Compound & Space group & Method & Remark & CaAgBi–PbAgBi mixing energy (P63mc endmembers as reference) [meV/atom] \\
\hline
CaPbAg2Bi2 & #8 & WC & doubtful: it includes the strain energy of another functional's geometry & 5.413 \\